First-principles data

ZnBi2O6 (P-31m), neutral oxygen monovacancy (VO), 27-atom simulation cell, with respect to the elemental phases | r²SCAN+D3(BJ) | formation energy E_f 0.77 eV
FeN2 (Pnnm), Ni substituting for Fe, 1 in 8 | HSE06 | substitutional energy -0.57 eV
Ta2WMoSe8 (P-6m2), phosphorus-on-selenium substitution (PSe) (site 2 of 4), substitution level 1/32 | HSE06+D3(BJ) (remark: doubtful: the cell isn't fully relaxed) | density of states within about 0.4 eV of the Fermi energy 0.314 states/eV per atom
Rh2NiAl3 (P4/mmm) | LDA | density of states within about 0.2 eV of the Fermi energy 0.417 states/eV per atom
SnZnS2 (Cm), ultrathin sheet, 1-layer slab | rVV10 | theoretical energy gap 1.69 eV
Pb2Sn2S3Se (R-3m), (10-10) face, 6.0 Å thick | LAK (remark: doubtful: it includes the strain energy of another functional's geometry) | specific surface energy 0.24 J m-2
In2GaAl3Sb6 (P-4m2), neutral Sb vacancy (site 1 of 3), 24-atom cell | WC | theoretical occupied-unoccupied gap 0.000 eV
Y2PdGe (P21/m) | PET-MAD-S 1.6 (machine-learned potential) | lowest zone-centre optic mode frequency (negative when imaginary) 79.79 1/cm
2H-copper(I) aluminate (P63/mmc), platinum-on-aluminum substitution (PtAl), substitution level 1/8 | r2SCAN | a-axis length 2.892 Å | unit-cell parameter c 11.34 Å | ⟨dNN⟩ (dopant site, 6-fold coordination) 2.074 Å | lattice volume change on a per-atom basis 3.760 %
Na2SrPbCl6 (R3), neutral sodium-on-strontium antisite defect (NaSr), 40-atom simulation cell, with respect to the elemental phases | MACE-MPA-0+D3(BJ) (machine-learned potential) | formation energy E_f 3.29 eV
Au2CuAgGe8P8 (P2) | HSE06 | theoretical energy gap 0.00 eV
Sr2AuZn4Sn3 (P-4m2), neutral strontium monovacancy (VSr), 30-atom simulation cell, with respect to the elemental phases | r2SCAN | formation energy E_f 3.07 eV